Calculated properties

When interstitial As in beta-Ga2O3 (C2/m) (charge +5, no free-carrier scattering, 1e20 defects/cm³, 300 K, relaxation-time approximation) is calculated with HSE06 (partly with r2SCAN force constants) + T-matrix and Boltzmann transport (remark: the same calculation in r2SCAN missed its lab check on dopants that give free carriers; the defect's scattering is probably a little low), the phonon frequency (below which 50% of the heat is carried) is 1.6 THz and the phonon mean free path (below which 50% of the heat is carried) is 110 nm. When N on O's site in bixbyite In2O3 (Ia-3) (charge -1, no free-carrier scattering, 1e20 defects/cm³, 300 K, relaxation-time approximation) is calculated with PBEsol (partly with r2SCAN force constants) + T-matrix and Boltzmann transport (remark: the same calculation in r2SCAN missed its lab check on dopants that give free carriers; the defect's scattering is probably a little low), the phonon frequency (below which 50% of the heat is carried) is 1.5 THz and the phonon mean free path (below which 50% of the heat is carried) is 120 nm. When tin at the carbon position (Sn_C) in 3C-SiC (charge +3, 3 unpaired electrons, no free-carrier scattering, 1e20 defects/cm³, 300 K, relaxation-time approximation) is calculated with PBEsol (partly with r2SCAN force constants) + T-matrix and Boltzmann transport (remark: the same calculation in r2SCAN missed its lab check on dopants that give free carriers; the defect's scattering is probably a little low; leaves out scattering by the defect's spin or reorientation; may not be converged in the phonon mesh; from a small supercell, whose images affect the defect strongly), the phonon frequency (below which 50% of the heat is carried) is 4.5 THz and the phonon mean free path (below which 50% of the heat is carried) is 170 nm.